Computed values

Task: estimate the rev-vdW-DF2 result for solid Yb(C12H26N5)(C5H5)2 (C12H26N5 has SMILES CC(C)N=C(N=C(N(C)C)N(C)C)[N-]C(C)C) (molecular crystal, space group P-1, 2 formula units per primitive cell).
Answer: mean Yb-N bond length 2.258 Å, mean Yb-C bond length 2.624 Å, shortest intermolecular H-H contact 2.02 Å, shortest intermolecular C-H contact 2.73 Å and shortest intermolecular C-C contact 3.49 Å